Simulation summary

When tetragonal Pd8Te in I4/mmm (+2% uniaxial strain along [001], other dimensions held) is calculated with DFT-r2SCAN (remark: without LO-TO splitting), the maximum zone-center phonon frequency (no LO-TO splitting) is 177 cm^-1. We ran DFT-r2SCAN on orthorhombic Zr2Mo2C3Si in Imm2 and found that its average DOS within approximately ±0.2 eV of the Fermi level is 0.519 states/eV per atom.